Simulation summary

* trigonal ScGa₄AlN₆ (P3m1): PET-OMAD-S (machine-learned potential) (remark: without LO-TO splitting) top optical phonon 770 cm⁻¹